First-principles data

Crystal & Space group & Functional & Logarithmic derivative of the magnetic moment with respect to volume & Bulk modulus −V(∂P/∂V) [GPa] \\
\hline
FeCoZnGe & I-4m2 & r²SCAN & 2.91 & 145 \\
HfTi$_2$Fe$_9$ & R-3m & r²SCAN & 0.92 & 159 \\